First-principles data

La2Pd6Zn [P-3m1], (10-11)-oriented surface, 7.6 Å thin film
functional: HSE
workfunction: 2.77 eV

Pt7Sn3 [C2/m], (100)-oriented surface, 7.6 Å thin film
functional: r²SCAN
workfunction: 4.62 eV

La3In2Ga2 [C2/m], (010)-oriented surface, 6.2 Å thin film
functional: HSE12
workfunction: 3.26 eV

ScPd2Cu, film, in (100) orientation,, thickness ≈ 10 Å, indexed as {110} in the underlying tetragonal cell
functional: GGA-PBEsol
workfunction: 3.97 eV

Ta5WMo4 [P4/mmm], (110)-oriented surface, 9.0 Å thin film
functional: r²SCAN+D3(BJ)
workfunction: 4.72 eV

Mg4Y3Cu2, film, in (001) orientation,, film thickness ~8 Å, plane indexed on the ordered lattice, La replacing the outermost Y atoms
functional: BEEF-vdW
workfunction: 3.03 eV

HfPd2In [P4/mmm], (110)-oriented surface, 4.7 Å thin film
functional: r²SCAN
workfunction: 4.21 eV

WRuCu2Al6 [Amm2], (010)-oriented surface, 8.5 Å thin film
functional: DFT-LDA
workfunction: 4.44 eV

Sc2PTe2, Cl substituting for Te in a sheet, 7.14% Cl
functional: r²SCAN
workfunction: 5.68 eV

HfCoNiIn [F-43m], (110) surface, 4.4 Å film
functional: GGA-PBEsol
workfunction: 4.02 eV

Hf3Zr2S2Se8, P on the Se site (site 4 of 8) in a sheet, 12.5% P doping
functional: r²SCAN
remark: doubtful
workfunction: 6.16 eV

VSn3SSe7 [Cm], 2D slab, N = 2 layers
functional: rVV10
remark: doubtful
workfunction: 5.71 eV

Ta2Mo2C3 [C2/m], (001)-oriented surface, 5.2 Å thin film
functional: r²SCAN
workfunction: 3.98 eV

Hf2TaSn2Se10 [C2/m], 2D slab, N = 2 layers
functional: mBEEF
remark: doubtful: the cells may differ in a second way, such as a distortion that only some of them made, so their differences needn't come from the stated change
workfunction: 5.73 eV

ScZr2Rh4Zn [R-3m], (11-20)-oriented surface, 4.5 Å thin film
functional: r²SCAN
workfunction: 4.00 eV

BaPt2Sb2 [C2/m], (110)-oriented surface, 9.5 Å thin film
functional: r²SCAN
workfunction: 3.79 eV

IrCo2Pt [R-3m], (11-20)-oriented surface, 13.2 Å thin film
functional: r²SCAN
workfunction: 4.70 eV

Pd2Au2Bi, film, in (100) orientation,, ca. 14 Å thick, in the ordered crystal's own setting
functional: GGA-PBEsol
workfunction: 4.88 eV

TaAu, film, in (101) orientation,, around 8 Å thick, {221} surface in the parent cubic setting, substitutional Pd on the outermost Au sites
functional: WC
workfunction: 4.24 eV

Y3Ru2Zn [P4/mmm], (110) surface, 9.6 Å film
functional: HSE
workfunction: 3.55 eV

SrNiCu2 [R-3m], (11-20)-oriented surface, 4.1 Å thin film
functional: TM
workfunction: 3.76 eV

BaPt4Si4 [I4/m], (001)-oriented surface, 9.2 Å thin film
functional: MS0
workfunction: 4.03 eV

TaCrAlC [P6_3mc], (10-10)-oriented surface, 5.1 Å thin film
functional: r²SCAN+SOC
workfunction: 4.48 eV

Zr2Ni2Ag [P4/mbm], (101) surface, 8.9 Å film
functional: HSE
workfunction: 3.44 eV